Computed values

According to HSE06 at r2SCAN's lattice, Al on Mg's site next to B on Mg's site in MgO [Fm-3m] (charge +1, Cs symmetry) has a mean distance from B to 3 O neighbours (for the defect's B) of 1.533 Å and a mean distance from Al to 4 O neighbours (for the defect's Al) of 1.941 Å.